According to DFT (r2SCAN), Si migration by the interstitial mechanism in Ta in Im-3m (remark: this method missed its lab check) has an energy of the highest saddle above the substitutional guest of 3.26 eV.
At the RPBE on r2SCAN geometries level, Ni migration by the interstitial mechanism in Zr in P63/mmc (remark: the same calculation in r2SCAN missed its lab check) shows an energy of the highest saddle above the substitutional guest of 0.54 eV.
At the RPBE on r2SCAN geometries level, diffusion of interstitial Ru in W in Pm-3n, no. 223 (remark: the same calculation in r2SCAN missed its lab check) shows an energy of the highest saddle above the substitutional guest of 7.08 eV.
According to DFT (r2SCAN), Cu migration by the interstitial mechanism in Hf in P63/mmc (remark: this method missed its lab check; a lower path may be missing) has an energy of the highest saddle above the substitutional guest of 1.94 eV.